## interstitial H near the interface of orthorhombic HfO2(100) on amorphous SiO2, 0.8 Å into the amorphous SiO2 from interface 2, bonded to 1 O at charge +1, bonded to 2 Hf at charge -1
HISS results
remark: one site in one model; a metastable level in HSE06; the H stays a proton, with its electrons on the stack's own atoms; its depth differs with its charge; the same calculation in HSE06 missed its lab check
ε(0/-1) above the valence band of orthorhombic-phase HfO2: 3.86 eV